Simulation summary

Task: estimate the HISS result for an N vacancy near the SiO₂/Si₃N₄ interface (6.2 Å into the amorphous Si3N4 from interface 2, at a site bonded to 3 Si) (remark: one site in one model; a nearby site is lower; a lower state of another sort isn't counted; the same calculation in HSE06 missed its lab check).
Answer: transition level above valence band of amorphous Si3N4 (+1/0) 2.17 eV